Simulation summary

Ir(111) surface with a 1/4 ML (2×2) oxygen overlayer in fcc hollow sites, Br atom (in Br2Si; bonded to Si) of reacted SiBr4 (split into Br2Si (on Ir and O) and 2 × Br (on Ir)), coverage 0.98 per nm²
functional: r2SCAN on r2SCAN+rVV10 geometries
remark: other products may be lower
atoms-in-molecules (AIM) charge on Br in the ground state: -0.65 e
final-state Bader charge of Br, including the core-hole charge: 0.00 e
ΔN_Bader of the adsorbate (core-hole state minus ground state, overestimates charge transfer): 0.86